Q: What does DFT-HSE06 give for the La(Sr) defect in orthorhombic Sr₇GeN₆ in Pbcn (site 8d at 0.2 0.39 0.12)?
A: The (0/+) CTL above the VBM is 2.14 eV and the (0/+) CTL below the CBM is 0.01 eV.